Computed values

TM run on BaHgSb2 in P4/nmm finished: computed bandgap energy = 0.00 eV
r2SCAN run on Ru3Co2NiAl2 in P4/mmm finished: computed bandgap energy = 0.00 eV
HISS run on Ti5Mo4 in P-3m1 finished: computed bandgap energy = 0.00 eV
LAK run on TiS in P-6m2, at 8 GPa finished: computed bandgap energy = 0.00 eV